When monoclinic Hf5ZrCN5 (Cm) (uniaxially strained by -0.8% along [001]) is calculated with r²SCAN, the DOS within ~0.4 eV of E_F is 0.273 states/eV per atom, the total energy per atom referenced to zero strain is 0.901 meV per atom and the σ_uniaxial (tensile > 0) is -3.192 GPa.